When the Sc-Pb compound Sc3Pb in #194 is calculated with PET-OMat-S (machine-learned potential), the lowest optical phonon at the zone centre (negative if imaginary) is 74.12 cm⁻¹.
We ran hybrid DFT (HSE06) on Ca2Au2SeTeF2 in #99 and found that its lowest optical phonon at the zone centre (negative if imaginary) is -56.63 cm⁻¹.
We ran DFT (LDA) on Na2CdSnS4 in I-4 (remark: doubtful: it includes the strain energy of another functional's geometry) and found that its formation energy is -0.8 eV per atom.
When the scandium indium nitride Sc6InN7 in #148 is calculated with GW (G0W0 from HSE06), the theoretical smallest direct gap is 2.711 eV.
When WZrS2Se2 in #156 is calculated with r²SCAN+D3(BJ), the lowest optical phonon at the zone centre (negative if imaginary) is 21.51 cm⁻¹.
When CaMgZn2In in I-4m2 is calculated with r²SCAN+D4, the density of states within about 0.2 eV of the Fermi level is 0.451 states/eV per atom.
When the Sr-Pt-Pd compound Sr2PtPd3 in #166 (biaxially strained by +1.6% in the (10-10) plane, cell otherwise fixed) is calculated with DFT (r2SCAN) (remark: without LO-TO splitting), the highest zone-center phonon is 195 cm⁻¹.
We ran SevenNet-0 (machine-learned potential) on Cr3Si-type Nb3Si (remark: without LO-TO splitting) and found that its highest zone-center phonon is 238 cm⁻¹.
When the Ta-Au compound TaAu3 in #123 is calculated with hybrid DFT (HSE06), the theoretical band gap is 0.0 eV.
When Nb2W5 in R-3m (+1% biaxial strain in the (0001) plane) is calculated with hybrid DFT (HSE06) (remark: doubtful: differences from other cells or methods may come from unequal k-meshes, smearings or other settings), the lowest optical phonon at the zone centre (negative if imaginary) is 146.3 cm⁻¹.
When ordered Ta0.5Nb0.5Co5 in #12 is calculated with PBEsol+SOC (remark: doubtful: it includes the strain energy of another functional's geometry), the energy of mixing from TaCo5 and NbCo5 in the Cmmm structure is 0.121 meV/atom.
We ran MACE-MPA-0 (machine-learned potential) on La2OTeS in #46 and found that its shear modulus (Hill average) is 16.90 GPa, its Young's modulus (Hill average) is 46.61 GPa, its highest zone-centre vibration of the computed cell is 413.7 cm⁻¹, its energy of mixing from La2OS2 and La2OTe2 in the Ibam structure is 57.64 meV/atom, its Poisson's ratio (Hill average) is 0.379 and its longitudinal speed of sound in a polycrystal is 3.825 km/s.
When CdSiF6 in R-3 is calculated with r²SCAN+D4+SOC, the formation energy is -3.1 eV per atom.
When Rb5AuI4 in I4/mmm (+0.5% biaxial strain in the (001) plane) is calculated with PET-OMat-S (machine-learned potential), the volume is 52 Å³ per atom.
When ordered Mg0.2Zn0.8Te in #119 is calculated with r²SCAN+D4, the theoretical band gap is 2.0 eV.
When TlSe-type In0.5Ga0.5Te (biaxially strained by +2% in the (110) plane, cell otherwise fixed) is calculated with DFT (PBEsol) (remark: without LO-TO splitting), the highest zone-center phonon is 213 cm⁻¹.